{"compound": "Mn substitution for Mo at the (112)[11̄0] symmetric tilt GB in C11b-type MoSi₂", "system": "one solute atom per 0.82 nm²", "method": "r²SCAN", "remark": "not checked against measurements", "E_seg at the most stable segregation site, relative to a substitutional site in bulk MoSi₂ (negative if bound) [eV]": -0.23}
{"compound": "P substituting for Si at the coincidence interface of tetragonal MoSi2(110) with Si-terminated 3C-SiC(111)", "system": "one solute atom per 0.71 nm², matched at 4:9 surface cells, rotated by 0.1°, SiC strained by -2% and -2.3%", "method": "r²SCAN", "remark": "not checked against measurements; an idealized interface, with no sites tried inside the SiC", "E_seg at the most stable segregation site, relative to a substitutional site in bulk MoSi₂ (negative if bound) [eV]": -0.69}
{"compound": "sulfur on Mo sites in the tetragonal MoSi₂(110) / Ta-terminated WC-type TaN(0001) coincidence interface", "system": "one solute atom per 0.71 nm², matched at 4:9 surface cells, rotated by 0.1°, TaN strained by 2.8% and 2.5%", "method": "PBEsol", "remark": "not checked against measurements; an idealized interface, with no sites tried inside the TaN; the solute relaxes over 1 Å off that site", "E_seg at the most stable segregation site, relative to a substitutional site in bulk MoSi₂ (negative if bound) [eV]": -3.17}
{"compound": "Si substituting for Mo at the coincidence interface of tetragonal MoSi2(110) with N-terminated wurtzite AlN(000-1)", "system": "one antisite atom per 0.71 nm², matched at 4:9 surface cells, rotated by 0.1°, AlN strained by -2.8% and -3.1%", "method": "RPBE", "remark": "not checked against measurements; an idealized interface, with no sites tried inside the AlN", "E_seg at the most stable segregation site, relative to a substitutional site in bulk MoSi₂ (negative if bound) [eV]": -4.46}
{"compound": "S substituting for Si at the coincidence interface of tetragonal MoSi2(110) with two sheets of graphene", "system": "substituting on the most open Si site, one solute atom per 0.71 nm², matched at 4:13 surface cells, rotated by 13.9°, graphene strained by 2.1% and 1.8%", "method": "r2SCAN+rVV10", "remark": "not checked against measurements; an idealized interface, with no sites tried inside the graphene; the solute relaxes over 1 Å off that site", "impurity segregation energy with respect to a substitutional lattice site in bulk MoSi₂ (negative if bound) [eV]": -2.00}
{"compound": "B substituting for Si at the coincidence interface of tetragonal MoSi2(110) with Ti-terminated TiN(111)", "system": "one solute atom per 0.71 nm², matched at 4:9 surface cells, rotated by 0.1°, TiN strained by 0.9% and 0.6%", "method": "r²SCAN", "remark": "not checked against measurements; an idealized interface, with no sites tried inside the TiN", "E_seg at the most stable segregation site, relative to a substitutional site in bulk MoSi₂ (negative if bound) [eV]": -0.96}
{"compound": "Si substituting for Mo at the metastable form of the coincidence interface of tetragonal MoSi2(110) with O-terminated α-quartz SiO2(0001)", "system": "one antisite atom per 1.59 nm², matched at 9:7 surface cells, rotated by 19°, SiO2 strained by 4.4% and 4%", "method": "PBEsol", "remark": "not checked against measurements; an idealized interface, with no sites tried inside the SiO2; the partner has distorted; the clean interface may be only metastable", "E_seg at the most stable segregation site, relative to a substitutional site in bulk MoSi₂ (negative if bound) [eV]": -6.72}
{"compound": "Si substituting for Mo at the coincidence interface of tetragonal MoSi2(110) with Ti(0001)", "system": "one antisite atom per 0.71 nm², matched at 4:9 surface cells, rotated by 0.1°, Ti strained by 2.8% and 2.5%", "method": "PBEsol", "remark": "not checked against measurements; an idealized interface, with no sites tried inside the Ti", "E_seg at the most stable segregation site, relative to a substitutional site in bulk MoSi₂ (negative if bound) [eV]": -4.52}
{"compound": "Mo substituting for Si at the coincidence interface of tetragonal MoSi2(110) with bcc Ta(110)", "system": "substituting on the most open Si site, one antisite atom per 1.06 nm², matched at 3:7 surface cells, rotated by 24.7°, Ta strained by 1.4% and -3.1%", "method": "r²SCAN", "remark": "not checked against measurements; an idealized interface, with no sites tried inside the Ta", "impurity segregation energy with respect to a substitutional lattice site in bulk MoSi₂ (negative if bound) [eV]": -2.05}
{"compound": "S substituting for Si at the coincidence interface of tetragonal MoSi2(110) with β-Si3N4(0001)", "system": "substituting for Si 3.4 Å from the interface plane, one solute atom per 0.53 nm², matched at 3:1 surface cells, rotated by 29.9°, Si3N4 strained by 3.1% and 2.8%", "method": "r²SCAN", "remark": "not checked against measurements; an idealized interface, with no sites tried inside the Si3N4", "impurity segregation energy with respect to a substitutional lattice site in bulk MoSi₂ (negative if bound) [eV]": -1.61}